Computed values

Calculations on the reaction HCl* → Cl* + H* on Si/Ti-terminated C54-TiSi2(131) (axes a < b < c) with rev-vdW-DF2 (remark: this method missed its lab check; probably too high; no saddle, as the path falls straight to the products; a reactant or product has no intact minimum) yield a barrier along the proposed path, relative to the gas-phase reactant of -0.71 eV. Calculations on AlH3(N(CH3)3) adsorbed on Al/Ni-terminated NiAl(110) precovered with 1.2 iPr-amd per nm² (1.64 nm² cell, iPr-amd: N,N'-diisopropylacetamidinate) with optB88-vdW//rev-vdW-DF2 (remark: the same calculation in rev-vdW-DF2 missed its lab check on clean surfaces; the clean surface's cell may differ in width) yield a weakening of adsorption relative to the clean surface (positive if weaker) of 0.15 eV.